Calculated properties

Calculations on CuNaB$_2$Te$_4$ (space group I422) with PBE yield a mean atomic volume of 23 Å³ per atom.
Calculations on cadmium monosulfide (space group P6$_3$mc) ([0001] axis strained uniaxially by -0.75%) with HSE06@PBE yield a computed minimum direct energy gap of 2.057 eV. As measured, unstrained CdS (sphalerite, F-43m) has a band gap of 2.4 eV.
Calculations on WSTe (space group P-6m2) with PBE+D3(BJ) (remark: doubtful: the gap is so narrow that the bands may be crossed or inverted) yield a computed minimum direct energy gap of 0.212 eV.
With PET-OMAD-S (machine-learned potential), we obtain for Ge7Si5 (space group P3m1) (+3% biaxial strain in the (10-10) plane, other dimensions held) a strain energy per atom of 20.56 meV per atom and a mean in-plane stress (negative in compression) of 4.765 GPa.
With SevenNet-0 (machine-learned potential), we obtain for Ni$_2$PtFe (space group P2/m) (remark: without LO-TO splitting) a highest Γ-point phonon frequency of 239 cm⁻¹.
Calculations on SnCoAg$_2$ (space group Pmm2) with MACE-MPA-0 (machine-learned potential) yield a mean atomic volume of 17 Å³ per atom.
Calculations on HgW$_6$SiSe$_6$ (space group P-6) with PBE yield a mean atomic volume of 21 Å³ per atom.
With HSE06@PBE, we obtain for SnAl$_2$MgO$_6$ (space group R32) a computed band gap of 3.0 eV.